First-principles data

Calculations on SnPbSeTe [P4/mmm] (uniaxial strain ∥ [001]: +1.5%) with DFT (PBEsol) yield an energy difference ΔE with respect to the unstrained lattice of 2.556 meV/atom and a longitudinal stress in uniaxial tension (+) or compression (−) of 1.802 GPa.
With DFT (PBE), we obtain for HfZr3O8 [Amm2] (-4.5% uniaxial strain along [001], other dimensions held) an energy difference ΔE with respect to the unstrained lattice of 23.11 meV/atom and a longitudinal stress in uniaxial tension (+) or compression (−) of -15.13 GPa.
With MACE-MPA-0 (machine-learned potential), we obtain for BaSrTi2O6 [Imm2] (+2.4% (010) biaxial strain) an energy difference ΔE with respect to the unstrained lattice of 6.451 meV/atom and an avg. in-plane stress (+ = tension) of 2.972 GPa.
With PET-OMat-S (machine-learned potential), we obtain for Co4B3 [C2/c] (uniaxial strain ∥ [001]: +1%) an energy difference ΔE with respect to the unstrained lattice of 0.684 meV/atom and a longitudinal stress in uniaxial tension (+) or compression (−) of 2.616 GPa.
Calculations on TiSn3S6Se2 [Cm] (-1.2% (001) biaxial strain) with DFT (PBEsol) yield an energy difference ΔE with respect to the unstrained lattice of 1.948 meV/atom and an avg. in-plane stress (+ = tension) of -1.054 GPa.
With rigid-ion Morse (force field), we obtain for GeTiO4 [P312] (+1% biaxial strain in the (0001) plane) (remark: doubtful) an energy difference ΔE with respect to the unstrained lattice of 2.330 meV/atom and an avg. in-plane stress (+ = tension) of 1.690 GPa.
Calculations on InGaAlN3 [Cm] (-1.5% biaxial strain in the (001) plane) with PET-OMat-S (machine-learned potential) yield an energy difference ΔE with respect to the unstrained lattice of 5.322 meV/atom and an avg. in-plane stress (+ = tension) of -4.573 GPa.
Calculations on Ga6Al2NP7 [Pm] (-0.8% biaxial strain in the (100) plane) with MACE-MPA-0+D3(BJ) (machine-learned potential) yield an energy difference ΔE with respect to the unstrained lattice of 1.233 meV/atom and an avg. in-plane stress (+ = tension) of -1.312 GPa.
With DFT (r2SCAN), we obtain for KGaSe2 [I-42d] (+0.8% (001) biaxial strain) an energy difference ΔE with respect to the unstrained lattice of 0.625 meV/atom and an avg. in-plane stress (+ = tension) of 0.462 GPa.
With DFT (PBEsol), we obtain for wurtzite InN [P6_3mc] (+2% (0001) biaxial strain) an energy difference ΔE with respect to the unstrained lattice of 8.807 meV/atom and an avg. in-plane stress (+ = tension) of 4.750 GPa.
Calculations on SrCaC2O6 [Pmc2_1] (biaxially strained by +2.25% in the (001) plane, cell otherwise fixed) with CHGNet 0.3.0 (machine-learned potential) yield an energy difference ΔE with respect to the unstrained lattice of 5.231 meV/atom and an avg. in-plane stress (+ = tension) of 2.835 GPa.
Calculations on Ga4TeSeS2 [P3m1] (+1% (0001) biaxial strain) with rVV10 yield an energy difference ΔE with respect to the unstrained lattice of 1.537 meV/atom and an avg. in-plane stress (+ = tension) of 0.949 GPa.
Calculations on LiBiO2 [P4mm] (+3% (100) biaxial strain) with vdW-DF2 (remark: doubtful: the cell's symmetry or starting geometry may have kept it from a lower structure) yield an energy difference ΔE with respect to the unstrained lattice of -1.026 meV/atom and an avg. in-plane stress (+ = tension) of -0.211 GPa.
Calculations on YScTi2O7 [C2] (-1% uniaxial strain along [100]) with DFT (PBEsol) yield an energy difference ΔE with respect to the unstrained lattice of 0.619 meV/atom and a longitudinal stress in uniaxial tension (+) or compression (−) of -1.380 GPa.
With MACE-MPA-0+D3(BJ) (machine-learned potential), we obtain for In3GaP4 [P-43m] (-3% uniaxial strain along [110], other dimensions held) an energy difference ΔE with respect to the unstrained lattice of 9.085 meV/atom and a longitudinal stress in uniaxial tension (+) or compression (−) of -4.075 GPa.
With DFT-LDA, we obtain for InAlSeTe [P3m1] (+1.6% (0001) biaxial strain) an energy difference ΔE with respect to the unstrained lattice of 3.433 meV/atom and an avg. in-plane stress (+ = tension) of 1.279 GPa.